Calculated properties

crystal, space group, case, theory, result, experimental value
TiWAl₆, P4/mmm, -, r²SCAN, crystallographic density D_x 5.40 g/cm3; formation energy ΔE_cp relative to the most competing phases 5 meV atom⁻¹; cohesive energy of the solid 4.59 eV atom⁻¹; electronic density of states at the Fermi level N(E_F) 0.25 per eV per atom, -
L-antimony(III) oxyfluoride, -, -, r²SCAN, crystallographic density D_x 5.13 g/cm3; formation energy ΔE_cp relative to the most competing phases -8 meV atom⁻¹; cohesive energy of the solid 4.00 eV atom⁻¹, -
Zr₂SiAsPo₂, P-4m2, -, r²SCAN, crystallographic density D_x 7.63 g/cm3; formation energy ΔE_cp relative to the most competing phases 49 meV atom⁻¹; cohesive energy of the solid 4.68 eV atom⁻¹; electronic density of states at the Fermi level N(E_F) 0.23 per eV per atom, -
ordered ZnSe₀.₈S₀.₂, R3m, -, r2SCAN+rVV10, crystallographic density D_x 5.14 g/cm3; formation energy ΔE_cp relative to the most competing phases 8 meV atom⁻¹; cohesive energy of the solid 3.08 eV atom⁻¹, -
NaGaGe₂O₆ clinopyroxene, -, -, r2SCAN+rVV10, crystallographic density D_x 4.94 g/cm3; formation energy ΔE_cp relative to the most competing phases -13 meV atom⁻¹; cohesive energy of the solid 4.94 eV atom⁻¹, -
Cd16TcSi15N32, P1, -, r²SCAN, crystallographic density D_x 5.97 g/cm3; formation energy ΔE_cp relative to the most competing phases 57 meV atom⁻¹; cohesive energy of the solid 4.51 eV atom⁻¹, -
Nowotny phase Nb₅Si₃N, -, -, r²SCAN, crystallographic density D_x 7.14 g/cm3; cohesive energy of the solid 6.52 eV atom⁻¹; electronic density of states at the Fermi level N(E_F) 0.35 per eV per atom, -
Y₄Sb₃Se, R-3m, -, r²SCAN, crystallographic density D_x 5.84 g/cm3; formation energy ΔE_cp relative to the most competing phases 12 meV atom⁻¹; cohesive energy of the solid 4.89 eV atom⁻¹; electronic density of states at the Fermi level N(E_F) 0.23 per eV per atom, -
AgHf12Sn3O32, P1, -, r²SCAN, crystallographic density D_x 8.87 g/cm3; formation energy ΔE_cp relative to the most competing phases 75 meV atom⁻¹; cohesive energy of the solid 6.88 eV atom⁻¹, -
α-Zr, P63/mmc, no spin, r2SCAN+rVV10, crystallographic density D_x 6.51 g/cm3; cohesive energy of the solid 5.97 eV atom⁻¹; electronic density of states at the Fermi level N(E_F) 0.763 per eV per atom, "Zr (P63/mmc): cohesive energy 6.33 eV per atom (sublimation energy); Zr (hcp, P63/mmc): density 6.49 g/cm³ (298 K)"
Ag₃In₂, P-3m1, -, r²SCAN, crystallographic density D_x 8.53 g/cm3; formation energy ΔE_cp relative to the most competing phases 107 meV atom⁻¹; cohesive energy of the solid 2.63 eV atom⁻¹; electronic density of states at the Fermi level N(E_F) 0.25 per eV per atom, -
Bi₄Nb₂O₁₁, P-1, -, r²SCAN, crystallographic density D_x 8.02 g/cm3; formation energy ΔE_cp relative to the most competing phases -2 meV atom⁻¹; cohesive energy of the solid 5.14 eV atom⁻¹, -
WC-type ruthenium monoboride, -, -, r²SCAN, crystallographic density D_x 9.23 g/cm3; formation energy ΔE_cp relative to the most competing phases -58 meV atom⁻¹; cohesive energy of the solid 6.58 eV atom⁻¹; electronic density of states at the Fermi level N(E_F) 0.25 per eV per atom, -
Li4CoSbO6, C2, -, r2SCAN+U, crystallographic density D_x 4.78 g/cm3; formation energy ΔE_cp relative to the most competing phases -9 meV atom⁻¹, -
gamma-Ag₅Cd₈, -, -, r²SCAN, crystallographic density D_x 9.51 g/cm3; formation energy ΔE_cp relative to the most competing phases -6 meV atom⁻¹; cohesive energy of the solid 1.83 eV atom⁻¹; electronic density of states at the Fermi level N(E_F) 0.14 per eV per atom, -
Sc₅Te₃, P6₃/mcm, -, r²SCAN, crystallographic density D_x 5.54 g/cm3; formation energy ΔE_cp relative to the most competing phases 110 meV atom⁻¹; cohesive energy of the solid 4.29 eV atom⁻¹; electronic density of states at the Fermi level N(E_F) 0.55 per eV per atom, -
TiBi₂, I4/mcm, -, r²SCAN, crystallographic density D_x 10.55 g/cm3; formation energy ΔE_cp relative to the most competing phases -2 meV atom⁻¹; cohesive energy of the solid 3.25 eV atom⁻¹; electronic density of states at the Fermi level N(E_F) 0.31 per eV per atom, -
BiInO₄, Cmmm, -, r²SCAN, crystallographic density D_x 8.03 g/cm3; formation energy ΔE_cp relative to the most competing phases 27 meV atom⁻¹; cohesive energy of the solid 3.97 eV atom⁻¹, -
In₂TeS₂, I4₁md, -, r²SCAN, crystallographic density D_x 4.34 g/cm3; formation energy ΔE_cp relative to the most competing phases 17 meV atom⁻¹; cohesive energy of the solid 3.24 eV atom⁻¹, -
Tl5Nb2S4Br9, Immm, -, r2SCAN+rVV10, crystallographic density D_x 5.94 g/cm3; formation energy ΔE_cp relative to the most competing phases 3 meV atom⁻¹; cohesive energy of the solid 3.50 eV atom⁻¹, -
Ga₃₂Al₁₅O₆₉(BO₃), P3, -, r²SCAN, crystallographic density D_x 5.68 g/cm3; formation energy ΔE_cp relative to the most competing phases 34 meV atom⁻¹; cohesive energy of the solid 5.41 eV atom⁻¹, -
Ag₂HgSnTeSe₃, P1, -, r2SCAN+rVV10, crystallographic density D_x 6.60 g/cm3; formation energy ΔE_cp relative to the most competing phases 28 meV atom⁻¹; cohesive energy of the solid 2.88 eV atom⁻¹, -
Cu₁₅Si₄, I-43d, -, r²SCAN, crystallographic density D_x 7.97 g/cm3; formation energy ΔE_cp relative to the most competing phases 2 meV atom⁻¹; cohesive energy of the solid 4.14 eV atom⁻¹; electronic density of states at the Fermi level N(E_F) 0.20 per eV per atom, density 7.78 g/cm³ (cubic)
orthorhombic triiron boride, Pnma, -, r²SCAN, crystallographic density D_x 7.45 g/cm3; formation energy ΔE_cp relative to the most competing phases 21 meV atom⁻¹; cohesive energy of the solid 5.21 eV atom⁻¹; electronic density of states at the Fermi level N(E_F) 0.43 per eV per atom, "Fe3B (tetragonal, I-4): density 7.3 g/cm³ (theoretical density)"